DFT results

T′-La$_{2}$CuO$_{4}$; r2SCAN+U+rVV10; shear modulus G 68 GPa; modulus of elasticity 175 GPa [measured: La2CuO4 (Cmce): shear modulus = 63 GPa (ceramic, corrected to zero porosity), Young's modulus = 161.1 GPa (ceramic, corrected to zero porosity)]
CuMnTeO6 [C2]; r2SCAN+U; heat of formation -1.28 eV atom⁻¹
BiTh2O2 [I4/mmm]; DFT (r2SCAN); maximum local moment m$_{max}$ 0.13 μB; unsigned degree of spin polarisation at E$_{F}$ 93 %
ε-ZrH2 [I4/mmm], (101) surface; RPBE; H adsorption energy (RPBE) -0.16 eV
Sc3Hf3C5 [C2/m]; DFT (r2SCAN); incompressibility 151 GPa
HgAl$_{2}$GeAs$_{4}$ [I$\bar{4}$2m, #121]; G0W0 with spin-orbit coupling; calculated VBM–CBM gap 1.32 eV
Li$_{2}$MgMnSc$_{2}$O$_{6}$ [Fddd, #70]; r2SCAN+U; calculated VBM–CBM gap 3.07 eV
AgHg$_{2}$BS$_{4}$ [Pmn2$_{1}$, #31]; DFT (r2SCAN); mean atomic volume 20.8 A^3/atom
CuAu-I ordered InGaAs$_{2}$; hybrid DFT (HSE06); calculated direct band gap 0.71 eV [measured: Ga0.5In0.5As (alloy, F-43m): band gap = 0.72 eV (polycrystal, 300 K, direct, n = 5e16 to 2.5e18 cm-3, photoconductivity)]
Ra$_{2}$Hf$_{6}$N$_{9}$ [P2$_{1}$/c, #14]; DFT (r2SCAN); ρ 10.50 g/cc; E$_{compound}$ − E$_{competing}$ phases -8 meV atom⁻¹; cohesion energy 6.65 eV atom⁻¹; density of states at the Fermi energy 0.23 per eV per atom
As$_{4}$TeSe$_{5}$ [Cm, #8]; r2SCAN+rVV10; ε$_{static}$ (point-charge screening) 51.0
ScRhO$_{3}$ [Ibca, #73]; hybrid DFT (HSE06); calculated direct band gap 2.35 eV; calculated E$_{g}$ (with SOC) 2.36 eV
(41$\bar{5}$0)-oriented Zr$_{6}$Ru$_{6}$OsAl surface [R$\bar{3}$, #148]; DFT (r2SCAN); surface formation energy 2.55 J m⁻²
AgCu$_{4}$ZnO$_{8}$ [I$\bar{4}$m2, #119]; DFT (r2SCAN); calculated VBM–CBM gap 0.00 eV
CsRbBa$_{3}$PtHfTa$_{2}$O$_{13}$ [Cmcm, #63]; r2SCAN+rVV10; area-weighted mean surface energy from the Wulff construction 0.50 J m⁻²; percentage area of the main crystallographic form in the equilibrium habit 74 %; Wulff shape flatness 5.32; elongation of the Wulff polyhedron 1.01; Wulff shape sphericity Ψ 0.59; 5 nm particle formation energy -2.815 eV atom⁻¹
WSbAsSe$_{2}$ [Pca2$_{1}$, #29]; HSE06+D3; mean atomic volume 21.8 A^3/atom